Calculated properties

MgCaZn3Se5 (space group Imm2); DFT-HSE06; computed energy band gap: 2.60 eV
V2Au (space group C2/m), -1.6% [001] uniaxial strain; DFT-HSE06; density of states within about 0.2 eV of the Fermi energy: 0.627 states/eV per atom; strain energy per atom: 1.340 meV per atom; stress along the uniaxial loading direction (positive for tension): -2.019 GPa
MgCdSi2P4 (space group I-4); r2SCAN+rVV10; me*: 0.39 m_e
yttrium orthoscandate (space group R32); DFT-PBEsol; E_f: -3.58 eV/atom
Ruddlesden-Popper Ba2ZrO4 (space group I4/mmm); SOGGA; static dielectric constant κ: 46.7
SnZr2Se3S3 (space group P1); rVV10; E_f: -1.09 eV/atom
chromium disilicide (space group Fddd), (001)-plane biaxial strain: +1%; GAM; strain energy per atom: 3.350 meV per atom; average of the two in-plane principal stresses (tension taken as positive): 5.665 GPa
WV2TaC4 (space group R3m); PET-OMat-S (machine-learned potential) (remark: without LO-TO splitting); ω_max(Γ): 669 cm^-1
SrHgAsH (space group P3m1); MGGAC; me*: 0.17 m_e
TiPtNiZn (space group I-4m2); DFT-HSE06; lowest optical phonon frequency at Γ (imaginary shown as negative): 138.5 cm^-1
Y2PTe (space group C2/m); r2SCAN+rVV10; mean atomic volume: 25.7 Å3/atom
kagome iron monogermanide, -3.6% [1-100] uniaxial strain; DFT-PBEsol; magnetic moment: 0.63 Bohr magnetons per atom [observed: unstrained FeGe (B20, P213): saturation moment per atom 0.5 μB (bulk, field-saturated helimagnet)]